At the PBE+D3(BJ) level, monoclinic InSbS3 (C2/m) shows an average nearest-neighbor distance at the 5-coordinate In site of 2.590 angstrom.
According to DFT-PBEsol, monoclinic Sc2MgCdIn2O8 (Pm) has an average nearest-neighbor distance at the 5-coordinate In site of 2.081 angstrom.